BaCa5Mg6 (Cmmm)
functional: DFT-r2SCAN
real permittivity ε′ at 633 nm: -5.2
Im(ε) at 633 nm: 10

NbCoRh (Cmcm)
functional: DFT-r2SCAN
plasma frequency: 2.86 eV
square root of the mean-square Fermi velocity: 2.37 ×10⁵ m/s
ρλ: 15.8 ×10⁻¹⁶ Ω m²
ħω_p,min: 2.56 eV
ħω_p (max): 3.17 eV
best-axis ρλ: 12.9 ×10⁻¹⁶ Ω m²

Ca5Sn3F (I4/mcm)
functional: DFT-r2SCAN
electron occupation of the 5s subshell per tin atom: 1.7
band center ε_5s − E_F of occupied Sn states: -6.73 eV
electron occupation of the 5p subshell per tin atom: 4.1
band center ε_5p − E_F of occupied Sn states: -1.30 eV
electron occupation of the 2p subshell per fluorine atom: 5.8
band center ε_2p − E_F of occupied F states: -7.35 eV

NpRu2RhB2 (Cmmm)
functional: DFT-r2SCAN
shortest Ru–B distance: 2.17 Å
shortest Rh–B distance: 2.20 Å
shortest Np–Np bond length: 2.96 Å